Computed values

| Crystal | Space group | Case | Functional | Remark | Static dielectric constant |
|---|---|---|---|---|---|
| Mg2SnS3O | Cm | - | r²SCAN | doubtful | 10.2 |
| perovskite YGaO3 | Pnma | - | GGA-PBEsol | - | 19.9 |
| ordered Zn0.5Cd1.5InPN4 | P1 | - | r²SCAN | doubtful | 11.6 |
| ordered Ba0.25Sr0.5Ca0.25S | P2/m | - | r²SCAN+D3(BJ)-ATM | - | 12.3 |
| La2Hf2O5Se2 | I4/mmm | - | r²SCAN+D3(BJ) | - | 15.1 |
| BaSrMgTe3 | Cmcm | - | r²SCAN | - | 11.1 |
| ordered Ge0.2Si0.8C | I-4m2 | - | GGA-PBEsol | - | 10.6 |
| Mg2C3 | Pnnm | (001)-plane biaxial strain: -1.2% | r²SCAN | - | 9.9 |